DFT results

Al2Y (Fd-3m, No. 227), 0.2 atomic percent excess aluminum by PBEsol + transition-state theory with r2SCAN vibrations (remark: the same calculation in r2SCAN missed its lab check on diffusion in compounds; a lower path may exist) => Ea of the net-transport (non-tracer) diffusivity of Y at 300 °C 1.44 eV, log10 D_Y (cm²/s) at 100 °C, net transport, not tracer -24.3, log10 D_Y (cm²/s) at 300 °C, net transport, not tracer -17.6, log10 D_Y (cm²/s) at 400 °C, net transport, not tracer -15.7